Crystal & Symmetry & System & Theory & E_vac − E_VBM [eV] \\
\hline
CsVO2Cl2 & No. 62 & (210) facet & r2SCAN+rVV10 & 7.59 \\
Tl2Ti5O11 & P21/m & (100) surface & r2SCAN+U & 6.22 \\
Ce2Ac2O7 & No. 227 & (110) facet & r2SCAN+rVV10 & 4.89 \\
MgCd2BeS4 & No. 7 & (010) facet & r²SCAN & 6.53 \\
Sb2TeSe2 & No. 14 & (010) facet & r2SCAN+rVV10 & 5.16 \\
La15AgO24 & No. 87 & (111) facet & r²SCAN & 4.97 \\
copper(I) sulfide (Cu2S) & No. 163 & (20-21) facet & r²SCAN & 4.85 \\
Lu2O3 & R-3c & (01-12) surface & r²SCAN & 4.89 \\
AcSe2 & No. 14 & (100) facet & r2SCAN+rVV10 & 5.35 \\
Al2Cr4O9 & P-3c1 & (01-12) surface & r²SCAN & 5.30 \\
copper molybdate-III & - & (111) facet & r2SCAN+U+rVV10 & 7.36 \\
BiSeCl & Pnma & (101) surface & r²SCAN & 6.25 \\
Sr2BiAlS5 & No. 62 & (011) facet & r2SCAN+rVV10 & 5.17 \\
orthorhombic yttrium tungstate & No. 60 & (100) facet & r²SCAN & 8.17 \\
TlAlO2 & Pna21 & (110) surface & r²SCAN & 5.34 \\
TlPa3O8 & R-3m & (0001) surface & r2SCAN+rVV10 & 5.39 \\
KAl6O2N5 & No. 115 & (001) facet & r2SCAN+rVV10 & 0.97 \\
BaLa2O4 & Pnma & (001) surface & r2SCAN+rVV10 & 4.63 \\
BaLaAlTiO6 & No. 99 & (110) facet & r²SCAN & 5.99 \\
LuCuSe2 & No. 62 & (101) facet & r²SCAN & 5.04 \\
BaThP2 & No. 166 & (10-14) facet & r²SCAN & 3.70 \\
titanyl sulfate (TiO(SO4)) & No. 62 & (101) facet & r²SCAN & 8.91 \\
Ag2HgGeS4 & No. 7 & (010) facet & r²SCAN & 5.94 \\
Al8As6S3 & No. 36 & (010) facet & r2SCAN+rVV10 & 6.00 \\